Computed values

Ba2InSe4 in P-1, #2
functional: r2SCAN+rVV10
distance to the next valence band: 0.00 eV